Simulation summary

## gallium bismuth oxide GaBiO4 (No. 152), (0001)-plane biaxial strain: -1.5%
r2SCAN meta-GGA results
electron effective mass m*: 0.41 m0

## GeZrO3 (P4mm)
rVV10 results
theoretical band gap: 1.44 eV